Calculated properties

4H-ZnS by DFT-PBE -> lattice constant a 3.845 Å, lattice constant c 12.58 Å [experimental value: a = 3.814, c = 12.46 Å (4H)]